Simulation summary

Compound  Space group  Theory  Result  lab value
monoclinic WZr2TiSi4  Pm  r²SCAN  density of states N(E) averaged over approximately E_F ± 0.2 eV 0.511 states/eV per atom  -
Ru  Fm-3m  PBE  density of states N(E) averaged over approximately E_F ± 0.2 eV 1.111 states/eV per atom; average Fermi velocity 6.720 10⁵ m/s; shear modulus (VRH average) 184.4 GPa; Hill-averaged Young's modulus 461.9 GPa; stiffness matrix element C11 474.8 GPa; stiffness matrix element C12 229.3 GPa  Ru (P63/mmc): shear modulus = 172.6 GPa, Young's modulus = 413.7 GPa (annealed)